DFT results

Q: What does HSE06 give for ordered Cd$_{0.25}$Zn$_{0.75}$O (P-4m2, No. 115) (-2.25% equibiaxial strain in (001))?
A: The strain normal to the (001) plane is 3.272 %.

Task: estimate the HSE06+D3 result for B4 C1 Cl6 O1 (R3m, No. 160) (external pressure of 1 GPa) (remark: without LO-TO splitting).
Answer: highest zone-center phonon 2260 cm-1

Q: What does HSE12s+SOC give for Bi2 Ga1 Ge1 (Fm-3m, No. 225)?
A: The volume is 25.9 Å³/atom.

Q: What does LDA give for Au2 Rh7 (P-31m, No. 162)?
A: The density of states within about 0.2 eV of the Fermi level is 1.635 states/eV per atom.

Task: estimate the HSE06+D3 result for C$_{6}$H$_{8}$N$_{2}$O$_{2}$ (P2$_{1}$/c, No. 14) (+2% equibiaxial strain in (010)).
Answer: calculated band gap 3.30 eV

Task: estimate the r²SCAN result for SrCaPdNiAs4 (P1).
Answer: density of states within about 0.4 eV of the Fermi level 0.366 states/eV per atom

Q: What does r²SCAN give for Cu1 Hg1 Sc1 Te3 (Cm, No. 8)?
A: The volume is 32.0 Å³/atom.

Q: What does LDA give for Hf8 Mo1 (I4/mmm, No. 139) (lattice parameters set to Ta$_{8}$Mo values)?
A: The density of states within about 0.2 eV of the Fermi level is 1.218 states/eV per atom.

Task: estimate the LDA result for Ga2 O7 Si2 (C2/m, No. 12) (remark: doubtful: it includes the strain energy of another functional's geometry).
Answer: formation energy -2.62 eV/atom

Task: estimate the PBEsol result for F6 Ga1 Sc1 (R-3, No. 148).
Answer: lowest optical phonon at the zone centre (negative if imaginary) 76.49 cm⁻¹, mean electronic relative permittivity 2.276, long-wavelength refractive index (mean over directions) 1.509 and birefringence (extraordinary less ordinary index) 0.006

Task: estimate the EAM (force field) result for Co2 Ni3 Pt3 (Cm, No. 8) (remark: without LO-TO splitting).
Answer: highest zone-center phonon 287 cm-1

Q: What does r²SCAN give for Ga3 Nb4 (P6/mmm, No. 191) (-0.5% uniaxial strain parallel to [1-100])?
A: The mean transverse strain is 0.148 %.

Task: estimate the r²SCAN result for Rh2CoBi (I4/mmm).
Answer: Poisson's ratio (Hill average) 0.344, longitudinal speed of sound in a polycrystal 4.400 km/s, transverse speed of sound in a polycrystal 2.146 km/s and elastic Debye temperature 287.7 K

Task: estimate the BEEF-vdW result for As3 Sb1 Se2 Te4 (Pm, No. 6) (remark: doubtful).
Answer: extinction coefficient at 589 nm 4.955

Q: What does r²SCAN give for W2Hf3C5 (R-3m)?
A: The volume is 11.5 Å³/atom.

Task: estimate the GFN1-xTB (tight binding) result for Al1 In5 P5 Sb1 (P3m1, No. 156) (-1% uniaxial strain parallel to [1-100]).
Answer: energy relative to the unstrained cell -1.624 meV/atom and uniaxial stress, positive in tension -0.310 GPa

Task: estimate the PBEsol result for A15 V$_{3}$Al.
Answer: volume 13.4 Å³/atom

Task: estimate the MACE-MPA-0 (machine-learned potential) result for Fe1 Mn3 Ni6 Pd2 (Pmm2, No. 25).
Answer: bulk modulus 164 GPa

Task: estimate the r²SCAN result for Au1 F6 Ti1 (Fm-3m, No. 225).
Answer: density 4.302 g/cm³, mean distance to the nearest neighbour 1.920 Å, lattice constant a 8.213 Å and mean distance from the Ti site to its 6 nearest neighbours 1.876 Å

Q: What does vdW-DF-C09 give for CdS (P63mc)?
A: The electron effective mass is 0.12 m_e.
Measurements on CdS (phase not stated) find an electron mass of 0.2 m_e (isotropic).

Q: What does r²SCAN give for CrCoPt6 (P4mm) (+2% biaxial strain in the (001) plane)?
A: The lattice constant a is 3.964 Å, the density is 17.83 g/cm³, the mean distance to the nearest neighbour is 2.735 Å, the shortest distance from Cr to its first shell of neighbours is 2.752 Å, the longest distance from Cr to its first shell of neighbours is 2.803 Å and the strain normal to the (001) plane is -2.239 %.

Q: What does MACE-MPA-0 (machine-learned potential) give for Li1 Nb1 Se3 (R-3, No. 148)?
A: The elastic constant C11 is 16.16 GPa, the elastic constant C12 is 4.73 GPa, the elastic constant C13 is 9.85 GPa, the elastic constant C33 is 40.03 GPa and the elastic constant C44 is 0.06 GPa.

Q: What does HSEsol give for Pd3 Sn1 (Fm-3m, No. 225) (lattice parameters set to Cu$_{3}$Sn values)?
A: The calculated band gap is 0.00 eV.

Q: What does HSE06 give for Re1 S2 Se2 Sn1 (C2/m, No. 12)?
A: The density of states within about 0.2 eV of the Fermi level is 0.151 states/eV per atom and the spin polarisation near the Fermi level is 40.14 %.

Q: What does LDA give for B2 Fe1 Ir1 Lu1 (I-4m2, No. 119)?
A: The density of states within about 0.2 eV of the Fermi level is 0.668 states/eV per atom.

Q: What does HSE06 give for cubic perovskite cesium manganese trichloride (+1.5% equibiaxial strain in (001))?
A: The calculated band gap is 5.42 eV.

Task: estimate the AM05 result for Al2 Ge1 Te1 (I-42d, No. 122) (external pressure of 4 GPa).
Answer: volume 25.0 Å³/atom

Q: What does DD-r2SCANH give for Br3 I3 Rb2 Zr1 (R-3m, No. 166) (external pressure of 3 GPa)?
A: The calculated smallest direct gap is 3.169 eV.

Task: estimate the MACE-MPA-0 (machine-learned potential) result for Fe1 Ge1 Pr1 Si1 (Amm2, No. 38) (ε = -3% along [001], all other strain components zero).
Answer: energy relative to the unstrained cell 9.534 meV/atom and uniaxial stress, positive in tension -5.872 GPa

Q: What does MS0 give for AgCdAlTe3 (Cm)?
A: The electron effective mass is 0.11 m_e.

Q: What does r²SCAN give for Fe1 I1 O6 Rb1 (P312, No. 149) (external pressure of 10 GPa)?
A: The calculated band gap is 0.88 eV.

Q: What does MACE-MPA-0 (machine-learned potential) give for Hf2TiGeO8 (Cmmm)?
A: The shear modulus (Hill average) is 98.18 GPa, the Young's modulus (Hill average) is 253.0 GPa, the Poisson's ratio (Hill average) is 0.288, the longitudinal speed of sound in a polycrystal is 6.719 km/s, the transverse speed of sound in a polycrystal is 3.664 km/s and the elastic Debye temperature is 539.7 K.